Calculated properties

HSE06 hybrid DFT run on TaNbGe4 in C2/m, neutral Ta-on-Nb antisite, 48-atom cell finished: density of states within about 0.4 eV of the Fermi energy = 0.237 states/eV per atom
r2SCAN meta-GGA run on LaRhGa in P-62m, (10-10) surface, 18.4 Å film finished: vacuum work function = 2.53 eV
HSE06 hybrid DFT run on WCrCN(11-20) slab in P3m1, 5.6 Å thin film finished: vacuum work function = 4.72 eV
r2SCAN+rVV10 run on silver indium telluride (AgInTe2) in Pna21, Pb_In defect, substitution level 1/8 finished: net spin magnetisation per cell = 0.980 μ_B, maximum local spin moment = 0.135 μ_B
DFT (PBEsol) run on La2YLuO6 in R3, neutral Y-on-La antisite (site 1 of 2), 30-atom cell, from the pure elements finished: formation enthalpy = -0.41 eV
PET-OMat-S (machine-learned potential) run on Ga2AlCd3As3Se3 in Cm finished: formation energy per atom = -0.47 eV atom⁻¹
r2SCAN+D4+SOC run on GaAu2Ba5 in I4/mcm finished: density of states within about 0.4 eV of the Fermi energy = 0.972 states/eV per atom
HSE06 hybrid DFT run on Ga3AlP2As2 in Amm2, Sb substituting for As, 1 in 8 finished: theoretical largest energy gap near the Fermi level = 1.764 eV, theoretical E_LUMO − E_HOMO = 1.764 eV
DFT (PBEsol) run on CdSiN2 in Pna21, (010) surface, 13.3 Å film finished: ionization potential (IP) = 5.72 eV
r2SCAN meta-GGA run on CrRbSe2(11-20) slab in P-3m1, 5.7 Å thin film finished: nearest-neighbor distance averaged over all atoms = 2.678 Å, distance between the top and bottom atomic planes of the slab = 5.053 Å, shortest interatomic distance d_min = 2.432 Å
r2SCAN meta-GGA run on Co8RhS8 in I4/mmm, N_S defect (5-fold site), substitution level 1/16 finished: density of states within about 0.4 eV of the Fermi energy = 0.485 states/eV per atom
r2SCAN meta-GGA run on ordered Hf0.25Zr0.5Ti0.25S2 in C222 finished: atomic volume = 23.0 Å³/atom
HSE12 run on InGaZnO4 in Cm finished: median of the optical transition energies = 11.53 eV
optB86b-vdW run on TiWSi3C5 in P3m1 (remark: doubtful: the cell's symmetry or starting geometry may have kept it from a lower structure) finished: density of states within about 0.4 eV of the Fermi energy = 0.312 states/eV per atom
r2SCAN meta-GGA run on cubic double perovskite InKCs2Cl6(110) slab, 15.4 Å thin film finished: ionization potential (IP) = 6.86 eV
SOGGA run on MgCdHgZnS4 in I-4 finished: atomic volume = 22.6 Å³/atom
TM run on Ag2CaS2(10-11) slab in P-3m1, 9.5 Å thin film finished: theoretical band gap E_g = 1.21 eV
DFT (PBEsol) run on ordered Hf0.5Zr1.5TaN3 in Cm, O_N defect (next to 2 Hf, 2 Ta and 2 Zr), substitution level 1/18 finished: density of states within about 0.4 eV of the Fermi energy = 0.343 states/eV per atom
DFT-LDA run on ordered CdS0.25Te0.75 in Pmn21, As_Te defect (site 2 of 2), 8.33% As substitution finished: theoretical largest energy gap near the Fermi level = 0.589 eV, theoretical E_LUMO − E_HOMO = 0.000 eV
DFT (PBEsol) run on NiRuScSi2 in I-4m2 finished: formation energy per atom = -0.84 eV atom⁻¹
DFT-LDA run on Nb3Ta3AsP5 in Cm, V_Ta^0 defect (site 1 of 3), simulation box of 36 atoms (remark: doubtful) finished: net spin magnetisation per cell = 0.354 μ_B, maximum local spin moment = 0.038 μ_B
HSEsol run on CrScNa2Se4 in P2/m finished: theoretical largest energy gap near the Fermi level = 1.196 eV, theoretical E_LUMO − E_HOMO = 1.196 eV, maximum local spin moment = 3.198 μ_B
HSE06 hybrid DFT run on InIrNb in P-62m (remark: doubtful: it includes the strain energy of another functional's geometry) finished: formation energy per atom = -0.41 eV atom⁻¹
r2SCAN meta-GGA run on V4N2PAs in P-6m2, (11-20) surface, 6.0 Å film finished: theoretical band gap E_g = 0.00 eV
HISS run on ZnZr2N(001) slab in Cmcm, 8.8 Å thin film finished: density of states within about 0.2 eV of the Fermi energy = 0.407 states/eV per atom
HSE06 hybrid DFT run on BiZnFr(11-20) slab in P-6m2, 7.0 Å thin film finished: theoretical minimum vertical band gap = 1.155 eV
DFT (PBEsol) run on ordered CdS0.4Te0.6(100) slab in Imm2, 8.8 Å thin film finished: surface energy σ = 0.28 J/m2
LAK run on Li2H4O2BrI in Pmm2 finished: theoretical largest energy gap near the Fermi level = 4.456 eV, theoretical E_LUMO − E_HOMO = 4.456 eV
HSE06 hybrid DFT run on Sc4CSb2 in I4/mmm, Bi_Sb defect, substitution level 1/10 finished: substitutional energy = 0.57 eV
SevenNet-0 (machine-learned potential) run on RbAgHgSe2 in C2/m, (010) surface, 8.8 Å film finished: surface energy σ = 0.13 J/m2
EV93 run on Pd3SrP in C2/m finished: density of states within about 0.4 eV of the Fermi energy = 0.422 states/eV per atom
MACE-MPA-0 (machine-learned potential) run on NbNiO4 in C2/m finished: arithmetic mean of the Voigt and Reuss shear moduli = 38.01 GPa, E_VRH = 104.7 GPa, Poisson's ratio (Hill) = 0.377, speed of sound (longitudinal, polycrystalline) = 6.383 km s⁻¹, speed of sound (shear waves, polycrystal) = 2.839 km s⁻¹, Debye temperature from elastic constants = 409.3 K